Calculated properties

[DFT (PBE)] Hf₂TaC₃(001) (space group I4/mmm), 20.6 Å slab: theoretical energy gap = 0.00 eV
[RPBE] Pb₆S₅Se(100) (space group C2/m), 6.4 Å slab: IP = 4.22 eV
[DFT (PBE)] SrMg₂N₂(11-20) (space group P-3m1), 7.3 Å slab: theoretical smallest direct gap = 0.647 eV
[DFT-LDA] Ti₂InN (space group P6₃/mmc), Zn_In defect, 25% Zn doping: density of states N(E) averaged over approximately E_F ± 0.4 eV = 0.494 states/eV per atom
[DFT (PBEsol)] Ag₂O₈IBr (space group I-4): cell parameter a = 5.214 angstrom, length of lattice vector c = 11.93 angstrom
[DFT-LDA] WTiSi₂(010) (space group P-6m2), 7.4 Å slab (remark: doubtful: it includes the strain energy of another functional's geometry): specific surface energy = 2.50 J m⁻²
[DFT (PBE)] Pr₂Co₂I (space group P6₃/mmc): formation energy per atom = -0.64 eV per atom
[DFT (PBEsol)] zinc-blende MgSe (space group F-43m), (110) surface, 4.2 Å film: mean nearest-neighbour distance = 2.497 angstrom, height difference between the highest and lowest nuclei in the film = 2.425 angstrom, minimum distance between any two atoms = 2.497 angstrom
[DFT (PBEsol)] WCrSi₄ (space group C2/m): V/N = 12.6 Å³ per atom
[r2SCAN meta-GGA] C, P_C defect in a sheet, 1 of 32 replaced: theoretical largest energy gap near the Fermi level = 0.566 eV, theoretical electronic gap between occupied and empty levels = 0.566 eV
[PBE+D3(BJ)] 3R-MoSSe (space group R3m), two-dimensional (2D) nanosheet, 2-layer slab (remark: doubtful): EA = 3.58 eV
[PET-OMAD-S+D3(BJ) (machine-learned potential)] WMoS₂Se₂ (space group Pm), two-dimensional (2D) nanosheet, 1 monolayer: energy of cleavage = 0.87 J m⁻²
[DFT (PBEsol)] Si₂CGe(11-20) (space group R3m), 6.8 Å slab: density of states N(E) averaged over approximately E_F ± 0.2 eV = 0.282 states/eV per atom
[DFT-LDA] rock-salt RbCl(001), 9.8 Å slab: IP = 6.21 eV
[DFT-LDA] tetra-auricupride (AuCu), (110) surface plane, 10.1 Å slab: density of states N(E) averaged over approximately E_F ± 0.2 eV = 0.302 states/eV per atom
[DFT (PBEsol)] InAlO₃ (space group R32): static dielectric constant = 13.1